BOH* → OH* + B* on Ru(0001) by rev-vdW-DF2 (remark: this method missed its lab check) => activation energy from the adsorbed reactant 1.85 eV
Mo(PF$_2$)$_2$(PF$_3$)$_2$* fragmentation step giving Mo(PF$_2$)$_2$(PF$_3$)* + PF$_3$* on an Mo(110) slab by optB88-vdW//rev-vdW-DF2 (remark: the same calculation in rev-vdW-DF2 missed its lab check; only an estimate, as no saddle converged) => activation energy from the adsorbed reactant 0.68 eV